Computed values

Compound & Theory & Valence band offset of MoTe$_2$ with respect to LiTa$_3$O$_8$ [eV] & Conduction band offset of MoTe$_2$ with respect to LiTa$_3$O$_8$ [eV] \\
\hline
MoTe$_2$(0001) (P6$_3$/mmc) on top of LiTa$_3$O$_8$(11-1) (C2/c) & r²SCAN+rVV10 with HSE06 band edges & 3.51 & -0.182 \\